First-principles data

GFN1-xTB (tight binding) predicts that Ga2In2As3Sb (P3m1, no. 156) (+1% biaxial strain parallel to (0001)) has a cell volume per atom of 26.9 Å3/atom.
optPBE-vdW predicts that Hg3K6O (C2/m, no. 12) has a cell volume per atom of 38.3 Å3/atom.